Computed values

[BEEF-vdW] tetragonal Co2CsSe2 (space group I4/mmm), Te_Se center, 1 in 10: D(E) averaged from about 0.4 eV below to about 0.4 eV above E_F = 0.828 states/eV per atom, spin polarisation of the electronic states near the Fermi level = 23.99 %, net spin magnetic moment per cell = 9.35 μ_B, highest spin magnetic moment among all atomic sites = 0.842 μ_B
[DFT (r2SCAN)] monoclinic LaPtSi2 (space group C2/c), Ga_Si center (3-fold site), 1 in 16: D(E) averaged from about 0.4 eV below to about 0.4 eV above E_F = 0.355 states/eV per atom
[hybrid DFT (HSE06)] monoclinic As2B3Ga2N3 (space group Cm): D(E) averaged from about 0.4 eV below to about 0.4 eV above E_F = 0.119 states/eV per atom
[hybrid DFT (HSE06)] tetragonal Sb2TiV5 (space group P-4m2), Va_V⁰ center (site 1 of 2), 32-atom cell: D(E) averaged from about 0.4 eV below to about 0.4 eV above E_F = 0.564 states/eV per atom
[DFT (PBEsol)] Hf2Se7TeTi2, v_Se⁰ center (site 3 of 7) in a sheet, 36-atom cell: D(E) averaged from about 0.4 eV below to about 0.4 eV above E_F = 0.380 states/eV per atom
[DFT (r2SCAN)] orthorhombic B4CoFe6Mn (space group Cmm2), v_B⁰ center (next to 2 B and 8 Fe), 36-atom cell: D(E) averaged from about 0.4 eV below to about 0.4 eV above E_F = 0.515 states/eV per atom, spin polarisation of the electronic states near the Fermi level = -34.02 %, net spin magnetic moment per cell = 55.37 μ_B, highest spin magnetic moment among all atomic sites = 2.812 μ_B
[HISS] rhombohedral Cu6Zn (space group R-3), Cd_Zn center, 1 in 4: D(E) averaged from about 0.4 eV below to about 0.4 eV above E_F = 0.219 states/eV per atom
[vdW-DF-C09] Zr4Co7Ge6 (space group Im-3m), Ag substituting for Zr, 1 in 8: D(E) averaged from about 0.4 eV below to about 0.4 eV above E_F = 0.524 states/eV per atom
[hybrid DFT (HSE06)] Rh3Te8 (space group R-3), I substituting for Te (4-fold site), 1 in 24: D(E) averaged from about 0.4 eV below to about 0.4 eV above E_F = 0.215 states/eV per atom
[BLYP] cubic CoLa3Sn (space group Pm-3m), Ir_Co center, 1 in 8: D(E) averaged from about 0.4 eV below to about 0.4 eV above E_F = 0.755 states/eV per atom
[BEEF-vdW] delta-AuSn (space group P63/mmc): D(E) averaged from about 0.4 eV below to about 0.4 eV above E_F = 0.332 states/eV per atom
[DFT (PBEsol)] MoIr3 (space group P63/mmc), Zr substituting for Ir, 5.56% Zr: D(E) averaged from about 0.4 eV below to about 0.4 eV above E_F = 0.684 states/eV per atom
[DFT (PBEsol)] tetragonal Ag4Ba2BiSn3 (space group P-4m2), Bi_Ag⁰ center (site 2 of 3), 30-atom cell: D(E) averaged from about 0.4 eV below to about 0.4 eV above E_F = 0.402 states/eV per atom
[DFT (r2SCAN)] trigonal Co5Ir3Ni2 (space group P3m1): D(E) averaged from about 0.4 eV below to about 0.4 eV above E_F = 0.995 states/eV per atom, spin polarisation of the electronic states near the Fermi level = -39.40 %, highest spin magnetic moment among all atomic sites = 2.000 μ_B
[DFT (PBEsol)] tetragonal CuGa2Te4 (space group I-42m): D(E) averaged from about 0.4 eV below to about 0.4 eV above E_F = 0.412 states/eV per atom
[DFT (r2SCAN)] NbVMo3 (space group C2/c), Fe substituting for Mo (next to 7 Mo, 6 Nb and 1 V), 1 in 18: D(E) averaged from about 0.4 eV below to about 0.4 eV above E_F = 0.601 states/eV per atom
[hybrid DFT (HSE06)] hexagonal Al9BaFe2 (space group P6/mmm), Al_Fe⁰ center, 24-atom cell: D(E) averaged from about 0.4 eV below to about 0.4 eV above E_F = 0.210 states/eV per atom
[DFT (PBEsol)] tetragonal GePdPt (space group P4/nmm), He_i⁰ center, 24-atom cell: D(E) averaged from about 0.4 eV below to about 0.4 eV above E_F = 0.212 states/eV per atom
[DFT (PBEsol)] tetragonal Pd8Rh (space group I4/mmm), H_i⁰ center, 27-atom cell: D(E) averaged from about 0.4 eV below to about 0.4 eV above E_F = 1.666 states/eV per atom
[DFT (PBEsol)] orthorhombic Ag4CaP2 (space group Cmmm), Ca_i⁰ center, 35-atom cell: D(E) averaged from about 0.4 eV below to about 0.4 eV above E_F = 0.248 states/eV per atom
[DFT (LDA)] cubic ordered Ta0.75Nb0.25C (space group Pm-3m): D(E) averaged from about 0.4 eV below to about 0.4 eV above E_F = 0.326 states/eV per atom
[DFT (PBEsol)] hexagonal PSb2Sc6 (space group P-62m), Sc_i⁰ center, 27-atom cell: D(E) averaged from about 0.4 eV below to about 0.4 eV above E_F = 0.975 states/eV per atom
[DFT (LDA)] trigonal CuMg6Pd2 (space group P-3m1), Fe_Cu center, 1 in 4: D(E) averaged from about 0.4 eV below to about 0.4 eV above E_F = 0.426 states/eV per atom, spin polarisation of the electronic states near the Fermi level = -20.25 %, net spin magnetic moment per cell = 2.284 μ_B, highest spin magnetic moment among all atomic sites = 2.418 μ_B
[hybrid DFT (HSE06)] VMo2 (space group I4/mmm), neutral Mo vacancy, 27-atom cell: D(E) averaged from about 0.4 eV below to about 0.4 eV above E_F = 0.541 states/eV per atom